clean Co(0001) surface, surface Co atom (bonded to 9 Co, and to Cl and W of the adsorbate; 0.1 Å above the adsorbate-free surface's top heavy atom; one of 2 alike) beside reacted WOCl4 (split into Cl3OW (on Co) and Cl (on Co)), surface coverage 1.19 nm⁻² by RPBE ΔSCF on r²SCAN+rVV10 geometries (remark: its lab check passed, but had no case like this; its calibration, in a metal, may not carry over; other products may be lower; about the mean of a spin-split line) => Co 2p3/2 core-level binding energy (CLBE, Fermi-level reference, aligned to one measured peak) 778.05 eV